Computed values

Compound  Space group  System  Theory  Remark  Result
Ca3 Mn2 N4  C2/m, monoclinic  non-spin-polarized  SOGGA  -  density of states within about 0.4 eV of the Fermi energy 0.518 states/eV per atom
CrRu5Si4  P4/mmm  -  AM05  not the ground state  magnetization M 0.2 μB per atom